DFT-PBEsol predicts that a Pt adatom on Hf(0001) has a nearest-neighbour distance to Hf at the saddle point for the most facile hop of 2.53 Å, an adatom z coordinate at the saddle point of the easiest hop, with the clean surface's topmost atom at z = 0 of 1.82 Å and an absolute value of the Hirshfeld-projected spin moment on the adatom, easiest-hop TS of 0.00 μ_B.